| compound | space group | method | mixing enthalpy with respect to P2/m Rb₄AuICl₂ and P2/m K₄AuICl₂ [meV atom⁻¹] |
|---|---|---|---|
| monoclinic AuK₂Rb₂ICl₂ | P2/m | rev-vdW-DF2 | 11.16 |